First-principles data

Formula	Symmetry	Theory	Formation energy from the elements [eV atom⁻¹]
C6H2CaO4S	Pbcm	r2SCAN+rVV10	-0.94
hexagonal Pd2PTe2	P63/mmc	r2SCAN+rVV10	-0.24